DFT results

hybrid DFT (HSE06) gives AcTaO4 (Cmc2_1) a calculated smallest valence-to-conduction band separation at the same k-point of 4.93 eV, a calculated E_gap with SO coupling of 4.74 eV, a calculated density of 9.20 g cm⁻³ and an energy relative to the most stable decomposition products of -79 meV/atom.